Simulation summary

1. an O vacancy with 2 N in place of 2 O beside it near the interface of amorphous HfO2 on amorphous InGaZn4O7, 0.2 Å into the amorphous HfO2 from interface 1: HSE06 (remark: one site in one model; the defect moves or rebonds away from this site; a lower structure may be missing; involves a charge at which two N have bonded as N2 or its anion; its depth differs with its charge; not checked against measurements) energy of the passivating reaction with atom exchange against N2 and O2 molecules (negative when exothermic), Fermi level mid-gap in amorphous InGaZn4O7 2.51 eV